{"formula": "monoclinic TaPtSe4", "sg": "C2/m", "case": "at 1 GPa", "xc": "PBE+D3(BJ)", "density of states within about 0.2 eV of the Fermi energy [states/eV per atom]": 0.558}
{"formula": "rhombohedral Mo3C2P", "sg": "R32", "case": "+2% biaxial strain in the (0001) plane", "xc": "revPBE", "density of states within about 0.2 eV of the Fermi energy [states/eV per atom]": 0.280}
{"formula": "tetragonal Ba2AsTaO6", "sg": "P4/mmm", "case": "on the lattice of Ba2SbTaO6", "xc": "GGA-PBE", "density of states within about 0.2 eV of the Fermi energy [states/eV per atom]": 0.046}
{"formula": "Ni2SSe", "sg": "P-6m2", "case": "at 3 GPa", "xc": "GGA-PBEsol", "density of states within about 0.2 eV of the Fermi energy [states/eV per atom]": 0.605, "average vF [10⁵ m/s]": 3.889}
{"formula": "cubic AgZn", "sg": "Fd-3m", "case": "on the lattice of AgCd", "xc": "r²SCAN", "density of states within about 0.2 eV of the Fermi energy [states/eV per atom]": 0.276, "average vF [10⁵ m/s]": 13.46}
{"formula": "CSi3", "sg": "P3m1", "xc": "DFT-LDA", "density of states within about 0.2 eV of the Fermi energy [states/eV per atom]": 0.233, "average vF [10⁵ m/s]": 5.665}
{"formula": "trigonal HfSnVTe6", "sg": "P3m1", "xc": "DFT-LDA", "density of states within about 0.2 eV of the Fermi energy [states/eV per atom]": 0.623, "spin polarisation of the electronic states near the Fermi level [%]": 40.26, "highest spin magnetic moment among all atomic sites [μ_B]": 1.374}
{"formula": "awaruite (FeNi3)", "expt.": "C11 = 246 GPa (298 K)", "xc": "r²SCAN", "density of states within about 0.2 eV of the Fermi energy [states/eV per atom]": 0.602, "average vF [10⁵ m/s]": 3.836, "spin polarisation of the electronic states near the Fermi level [%]": -58.76, "VRH shear modulus G [GPa]": 104.2, "polycrystalline Young's modulus (Hill) [GPa]": 268.4, "stiffness matrix element C11 [GPa]": 298.4}
{"formula": "hexagonal Y3TiO6", "sg": "P-62m", "case": "+0.75% biaxial strain in the (0001) plane", "xc": "r²SCAN", "density of states within about 0.2 eV of the Fermi energy [states/eV per atom]": 0.393, "spin polarisation of the electronic states near the Fermi level [%]": 79.58, "highest spin magnetic moment among all atomic sites [μ_B]": 0.663, "elastic strain energy [meV atom⁻¹]": 0.679, "mean in-plane stress (negative in compression) [GPa]": 1.214}
{"formula": "RuNiAl2", "sg": "P4/mmm", "case": "-0.8% biaxial strain in the (001) plane", "xc": "GGA-PBE", "density of states within about 0.2 eV of the Fermi energy [states/eV per atom]": 0.352, "average vF [10⁵ m/s]": 5.303, "elastic strain energy [meV atom⁻¹]": 1.693, "mean in-plane stress (negative in compression) [GPa]": -2.606}
{"formula": "monoclinic VRu2NiSi4", "sg": "Pm", "case": "on the lattice of HfRu2NiSi4", "xc": "WC", "remark": "doubtful: the average over energy may be far from the value at the Fermi level itself, and can even change the other way", "density of states within about 0.2 eV of the Fermi energy [states/eV per atom]": 0.590}
{"formula": "rhombohedral FeNi", "sg": "R-3m", "expt.": "Fe0.5Ni0.5 (alloy, Fm-3m): ordered moment = 2.54 μB (single crystal, for Fe, 300 K, disordered, neutron scattering)", "xc": "GGA-PBEsol", "density of states within about 0.2 eV of the Fermi energy [states/eV per atom]": 0.846, "average vF [10⁵ m/s]": 3.618, "spin polarisation of the electronic states near the Fermi level [%]": -50.66, "highest spin magnetic moment among all atomic sites [μ_B]": 2.460}